DFT results

FeMnP2 (space group Pmn2_1, #31)
functional: DFT (PBEsol)
calculated band gap: 0.0 eV

Ni6PtCo (space group Fm-3m, #225)
functional: EAM (force field)
shear modulus (Hill average): 76.13 GPa
Young's modulus (Hill average): 202.5 GPa
elastic constant C11: 253.9 GPa
elastic constant C12: 170.6 GPa
elastic constant C44: 113.9 GPa
Poisson's ratio (Hill average): 0.330

Cd3S2Se (space group P3m1, #156), under biaxial strain of +1.5% in the (0001) plane, other dimensions fixed
functional: PBE0@PBE
calculated smallest direct gap: 2.154 eV

Ge4Si3C3 (space group R3m)
functional: DFT (PBEsol)
volume: 16 Å³ per atom

MoSnTe4 (space group P2/m, #10)
functional: r2SCAN+rVV10
remark: doubtful: it includes the strain energy of another functional's geometry
formation energy: -0.1 eV per atom

Ta2AgNaO6 (space group R3, #146), at 2 GPa
functional: DFT (PBEsol)
volume: 12 Å³ per atom

GeSi7 (space group P-43m), -3.6% biaxial strain in the (001) plane, other dimensions held
functional: PET-MAD-S 1.6 (machine-learned potential)
energy relative to the unstrained cell: 35.25 meV/atom
mean in-plane stress, positive in tension: -8.364 GPa

Ga4PAs3 (space group Amm2), +1.5% biaxial strain in the (001) plane
functional: r2SCAN+rVV10
volume: 22 Å³ per atom